{"formula": "Zr3AlC2 MAX phase", "case": "ion: Cu, by: interstitial, directions: 1", "xc": "a learned potential (on structures that it relaxed and DFT didn't)", "migration barrier for interstitial Cu, by a learned potential [eV]": 0.53}